hybrid DFT (HSE06) predicts that a native B interstitial (Bᵢ) in zinc blende BN (charge +2, spin 1/2, about C3v symmetry, nucleus: B with 4 N at 1.47 to 1.71 Å and 1 B at 1.72 Å, 1.72 Å from the atom with the most spin, mean of 3 alike) (remark: this charge is never the stable one) has a ¹¹B quadrupolar coupling constant C_Q of -2.58 MHz, an asymmetry of the EFG tensor of 0.64, a spin density integrated over the atom's Voronoi cell of 0.022 electrons, a spin-up minus spin-down s occupation in the atom's PAW sphere of -0.001 electrons and a net p-electron spin within the atom's projector augmented-wave sphere of 0.006 electrons.